Simulation summary

Task: estimate the GGA-PBEsol result for the cobalt impurity atom on the (111) facet of Rh (space group Fm-3m, cubic) (substitutional Co in the topmost Rh layer at the base of a close-packed step (type B, triangular microfacet), Co–Co spacing 8.0 Å along the step, unreconstructed vicinal (332) with 12.3 Å terraces) (remark: converged only to about 0.04 eV).
Answer: work-function shift Δφ with respect to the clean surface 0.09 eV

Task: estimate the r²SCAN result for interstitial H near the interface of SiO2 on Si(111) (0.1 Å into the amorphous SiO2 from interface 1, bonded to 2 Si at charge +1, bonded to 1 Si at charge -1) (remark: one site in one model; the same calculation in HSE06 missed its lab check).
Answer: +1/-1 trap level above the silicon valence band edge 0.45 eV